DFT results

Within DFT (r2SCAN), In3AlGa2P3As3(10-10) surface [#157] (film 18.5 angstroms in thickness) is found to have a calculated band gap of 1.1 eV.

Hf2TiSi3O12 [#3] was studied in DFT-PBE, where its calculated band gap equals 4.4 eV.